Simulation summary

Within r2SCAN, substitutional B in the Σ5 (310) symmetric tilt grain boundary about [001] in diamond-cubic Si (substituting for Si 1.0 Å from the boundary plane, charge state 0, 1 solute per 0.94 nm²) (remark: not checked against measurements; a carrier is delocalized, so it depends on the cell's size) is found to have an energy of the segregated solute minus that of the solute on a substitutional site in bulk Si of 0.08 eV.